Formula & Space group & Method & Theoretical absorption onset energy minus bandgap [eV] & Direct-transition absorption onset at α = 10 × 10⁴ cm⁻¹ [eV] & Optical absorption coefficient for vertical transitions at a wavelength of 589 nm [per μm] & Ideal solar conversion efficiency of a 0.5 micron thick PV cell without phonon-assisted absorption [%] \\
\hline
Tl2CdSe4 & I-4 & r2SCAN+rVV10 shifted to the HSE06 gap & 0.04 & 2.05 & 11 & 28.5 \\
LiCdInO$_{3}$ & P2$_{1}$/m, No. 11 & r2SCAN shifted to the HSE06 gap & 0.40 & 3.95 & 0.00 & 5.8 \\